Within r²SCAN, CuZn (Pnma, no. 62) is found to have a colour CIELAB (L*) of 91, a colour CIELAB (a*) of -2, a colour CIELAB (b*) of 31 and a colour CIELAB (C*) of 31.